At the LAK level, the Fe-Pt compound FePt3 (P4/mmm, no. 123) (+1.5% biaxial strain in the (001) plane) shows a density of states within about 0.4 eV of the Fermi level of 0.644 states/eV per atom and a largest spin moment on one atom of 3.629 μB. In the lab, unstrained FePt3 (Cu3Au type, Pm-3m) shows an ordered moment of 3.3 μB (for Fe, 0 K, saturation moment).

According to PBE+D3(BJ), Mo3ReS8 (Imm2) (+1.5% biaxial strain in the (010) plane) has a density of states within about 0.4 eV of the Fermi level of 0.259 states/eV per atom, an energy relative to the unstrained cell of 4.938 meV/atom and a mean in-plane stress, positive in tension of 3.156 GPa.

According to r2SCAN, the Au-Ag-In-Sn compound Au2Ag3In5Sn2 (Cm, no. 8) has a density of states within about 0.4 eV of the Fermi level of 0.343 states/eV per atom.

According to LDA, Ni4Ti4GeSi3 (Pm, no. 6) (+6.75% shear strain between [010] and [001]) has a density of states within about 0.4 eV of the Fermi level of 0.504 states/eV per atom, an energy relative to the unstrained cell of 21.19 meV/atom and a shear stress of 8.000 GPa.

According to r2SCAN+SOC, Re3TiS4Te4 (R3m, no. 160) has a density of states within about 0.4 eV of the Fermi level of 0.423 states/eV per atom.

According to rVV10, alpha-silver(II) fluoride (Pbca, no. 61) (-2% uniaxial strain along [100]) has a density of states within about 0.4 eV of the Fermi level of 0.557 states/eV per atom.

At the LDA level, the Li-Ag-Bi compound Li2AgBi (P4/mmm, no. 123) (P4/mmm order with 67% unlike pairs) (remark: doubtful) shows a density of states within about 0.4 eV of the Fermi level of 0.296 states/eV per atom and an energy relative to the Fm-3m order of 35.62 meV/atom.

According to PBEsol, Ge7C (C2/m) has a density of states within about 0.4 eV of the Fermi level of 0.121 states/eV per atom.

At the r2SCAN+rVV10 level, Fe7Co4Ni3 (P4/mmm) shows a density of states within about 0.4 eV of the Fermi level of 0.785 states/eV per atom, a spin polarisation near the Fermi level of -66.49 % and a largest spin moment on one atom of 3.050 μB.

According to GFN1-xTB (tight binding), SnGeSi5C5 (Cm, no. 8) (+2% biaxial strain in the (001) plane) has a density of states within about 0.4 eV of the Fermi level of 0.189 states/eV per atom.

According to PBE, the Pd-Ni compound PdNi (R-3m, no. 166) has a density of states within about 0.4 eV of the Fermi level of 1.436 states/eV per atom, a spin polarisation near the Fermi level of -64.50 % and a largest spin moment on one atom of 0.824 μB.

At the AM05 level, tantalum niobium selenide (TaNbSe5) (Cmcm, no. 63) (at 3 GPa) shows a density of states within about 0.4 eV of the Fermi level of 0.477 states/eV per atom.